We ran rev-vdW-DF2 on the band of the bend of SiH bonded to three Si (2 modes per cell) at the reacting site after the step Si2H6(g) → Si2H5* + H* (at the two atoms of one dimer (bare Si and bare Si)) on Si(001)-(2×1):H surface (termination intact outside the sites involved) (2.4 nm² supercell) (remark: the product may have lower forms) and found that its intensity-weighted ⟨ν̃_harm⟩ is 595 cm^-1.

We ran rev-vdW-DF2 on the band of the symmetric N-H stretch of weakly hydrogen-bonded NH2 bonded to Si (2 modes per cell) at the reacting site before the step N-H* + SiMe2(NMe2)2 → N-SiMe(NMe2)2* + CH4 on β-Si3N4(0001) with surface densities of 6.0 nm⁻² for NH2 and 6.0 nm⁻² for NH (1.5 nm² supercell) (remark: such values missed their lab check in r2SCAN+rVV10) and found that its intensity-weighted ⟨ν̃_harm⟩ is 3392 cm^-1.

When the band of the bend of OH bonded to Si (the 3rd highest in wavenumber of 3 such; 4 modes per cell) at the reacting site before the step O-H* + SiMe3Cl → O-SiMe3* + HCl on amorphous SiO2 with 4.1 OH/nm² (1.5 nm² supercell) is calculated with rev-vdW-DF2 (remark: such values missed their lab check in r2SCAN+rVV10; one small patch, and a learned potential made the glass), the intensity-weighted ⟨ν̃_harm⟩ is 857 cm^-1.

We ran HSE06 at r2SCAN's lattice on the vacancy–silicon complex (V_C–Si_C) in 4H-carborundum (4H polytype, charge +2, C1 symmetry, local vibrational mode: the highest of 2, in a phonon gap) (remark: its lab check passed, but had no case like this) and found that its harmonic wavenumber is 671 cm^-1.

We ran rev-vdW-DF2 on the band of the bend of OH bonded to two Hf (mixed with the skeletal bend at OH bonded to two Hf; antisymmetric Hf-O stretch of OH bonded to two Hf; the 5th highest in wavenumber of 5 such; one mode per cell) at the reacting site after the step O-H* + HfCl4 → O-HfCl3* + HCl on hydroxylated m-HfO2(001) (7.6 μ-OH per nm²) (1.1 nm² supercell) (remark: such values missed their lab check in r2SCAN+rVV10; the product may have lower forms; less sure, as it couples to atoms that were held) and found that its harmonic wavenumber is 514 cm^-1.

We ran r2SCAN+rVV10 on the band of the scissor of PH2 bonded to Ge (one mode per cell) at the reacting site after the step PH3(g) → PH2* + H* (at two bonded surface atoms (bare Ge and bare Ge)) on otherwise hydrogen-terminated Ge(110) surface (1.4 nm² supercell) (remark: the product may have lower forms) and found that its harmonic wavenumber is 1075 cm^-1 and its harmonic wavenumber ν̃ of the deuterated analogue (D instead of H) is 771 cm^-1.

We ran DFT (r2SCAN) on Li on Ga's site next to Sn on Ga's site in wurtzite GaN (space group P63mc) (charge 0, C1 symmetry, local vibrational mode: the 4th highest of 5, in a phonon gap) (remark: its lab check passed, but had no case like this) and found that its harmonic wavenumber is 403 cm^-1, its harmonic frequency with ⁶Li replacing ⁷Li at the defect's Li site is 411 cm^-1 and its ν̃_harm (¹⁴N → ¹⁵N at an N 1.99 Å from the defect Li) is 400 cm^-1.